Simulation summary

hafnia (HfO₂) (space group Pca2₁), pair made of an oxygen self-interstitial and a zirconium substitutional on hafnium, charge +1, spin 1/2, about C1 symmetry, nucleus: O with 3 Hf at 2.12 to 2.21 Å and 1 Zr at 2.30 Å, 2.55 Å from the atom with the most spin | DFT-HSE06 (remark: this charge is never the stable one; the electron may be partly the host's own) | smallest-magnitude principal value of the ¹⁷O hyperfine tensor: -0.87 MHz | intermediate-magnitude principal value of the ¹⁷O hyperfine tensor: -1.04 MHz | ¹⁷O principal hyperfine coupling constant (largest in magnitude): -9.41 MHz | core contribution to the ¹⁷O Fermi contact term: 2.05 MHz
wurtzite AlN (space group P63mc), Zn on Al's site next to interstitial H, net spin 1 μB at charge -1 and 0 μB at charge -2 | HSE06 + one-dimensional multiphonon theory (remark: one charge is never the lowest (negative U); the pair isn't bound at some charges; from an extrapolated curve; other routes probably dominate; such values missed their lab check badly, and real capture can be far faster) | σ_p(T = 300 K) for direct multiphonon capture of a hole at a defect of charge -2: 6.6e-20 cm² | σ_p(T = 150 K) for direct multiphonon capture of a hole at a defect of charge -2: 8.2e-20 cm² | σ_p(T = 450 K) for direct multiphonon capture of a hole at a defect of charge -2: 1.1e-19 cm² | hole capture coefficient C_p at 300 K by direct multiphonon capture, initial charge state -2: 6.1e-13 cm³/s | activation energy of the hole capture cross section near 300 K for charge state -2: 0.01 eV
rock-salt AlN with 6.25% of the cations replaced by Ca and 2.08% of the N atoms removed for charge neutrality, stress-free, one quasi-random Al45Ca3N47 cell | DFT-r2SCAN (remark: not checked against measurements) | a lattice parameter: 4.106 Å
oxygen-vacancy–fluorine complex near the interface of an amorphous HfO₂ film on amorphous Al₂O₃, 1.9 Å into the amorphous Al2O3 from interface 1 | HISS (remark: one site in one model; a lower structure may be missing; not checked against measurements) | passivation energy with respect to molecular F₂ for E_F at midgap of amorphous HfO₂ (exothermic < 0): -4.98 eV | reaction energy of passivation by HF with release of 1/2 H₂, Fermi level at midgap of amorphous HfO₂ (negative = exothermic): -1.94 eV